Simulation summary

compound, symmetry, system, theory, remark, result
R-phase bismuth ferrite, -, "strontium substituting for bismuth (Sr_{Bi}), 1 in 8", r2SCAN+rVV10, -, total magnetization of the cell 1 Bohr magnetons; highest spin magnetic moment among all atomic sites 3.881 Bohr magnetons
ferroelectric lithium niobate, -, "platinum substituting for niobium (Pt_{Nb}), 1 in 8", vdW-DF-C09, -, total magnetization of the cell 1 Bohr magnetons; highest spin magnetic moment among all atomic sites 0.330 Bohr magnetons
MgZnSSe, "Cm, #8", "lithium substituting for zinc (Li_{Zn}) (site 1 of 3), 1 in 9", vdW-DF2, doubtful, total magnetization of the cell 0.003 Bohr magnetons; highest spin magnetic moment among all atomic sites 0.001 Bohr magnetons
Cs5AuO2Se, "P4/mmm, #123", "lead substituting for gold (Pb_{Au}), 1 in 4", PBEsol, -, total magnetization of the cell 1 Bohr magnetons; highest spin magnetic moment among all atomic sites 0.052 Bohr magnetons
Ba3Sc2WO9, P-3m1, "neutral Sc vacancy, 30-atom cell", r2SCAN, -, total magnetization of the cell 3 Bohr magnetons; highest spin magnetic moment among all atomic sites 0.747 Bohr magnetons
zinc-blende gallium nitride, -, "ruthenium substituting for gallium (Ru_{Ga}), 1 in 16", TASK, -, total magnetization of the cell 1 Bohr magnetons; highest spin magnetic moment among all atomic sites 0.661 Bohr magnetons
SrV2O6 (strontium metavanadate), "C2/m, #12", "yttrium substituting for strontium (Y_{Sr}), 1 in 6", PBEsol, "doubtful: the moment doesn't fit the electron count, so bands are partly filled on this k-mesh", total magnetization of the cell 0.710 Bohr magnetons; highest spin magnetic moment among all atomic sites 0.087 Bohr magnetons
β-cobalt sulfate, -, "fluorine substituting for oxygen (F_{O}) (3-fold site), 1 in 32", PBEsol, not the ground state, total magnetization of the cell 23 Bohr magnetons; highest spin magnetic moment among all atomic sites 2.496 Bohr magnetons
2H-tungsten ditelluride, "P6_3/mmc, #194", "yttrium substituting for tungsten (Y_{W}), 1 in 8", PBEsol, doubtful, total magnetization of the cell 0.000 Bohr magnetons; highest spin magnetic moment among all atomic sites 0.000 Bohr magnetons
CaCrP2O7, P-1, "neutral Ca vacancy, 44-atom cell", MVS, not the ground state, total magnetization of the cell 14 Bohr magnetons; highest spin magnetic moment among all atomic sites 3.719 Bohr magnetons
SnSi2N4, "Cc, #9", "neutral tin-site vacancy (V_{Sn}), 28-atom cell", PBEsol+SOC, -, total magnetization of the cell 3.999 Bohr magnetons; highest spin magnetic moment among all atomic sites 0.550 Bohr magnetons; largest orbital moment magnitude on any atom 0.003 Bohr magnetons
Na2BeS2, "C2/c, #15", "nitrogen substituting for sulfur (N_{S}), 1 in 12", PBEsol, doubtful: it relaxed to a cell whose proportions differ from the given one's by over 8%, total magnetization of the cell 1.003 Bohr magnetons; highest spin magnetic moment among all atomic sites 0.456 Bohr magnetons
Fe13Ge3, Pm-3m, "As substituting for Ge, 1 in 6", r2SCAN, doubtful, total magnetization of the cell 66.52 Bohr magnetons
BeCN2, "I-42d, #122", "germanium substituting for nitrogen (Ge_{N}), 1 in 24", PBEsol, -, total magnetization of the cell 1 Bohr magnetons; highest spin magnetic moment among all atomic sites 0.076 Bohr magnetons
Mg8PSe7, "Cm, #8", far pair, SCAN+rVV10, -, total magnetization of the cell 2 Bohr magnetons; highest spin magnetic moment among all atomic sites 0.327 Bohr magnetons
21R-silicon carbide, -, "selenium substituting for carbon (Se_{C}) (site 1 of 7), 14.3% Se", r2SCAN+rVV10, doubtful, total magnetization of the cell 0.247 Bohr magnetons; highest spin magnetic moment among all atomic sites 0.132 Bohr magnetons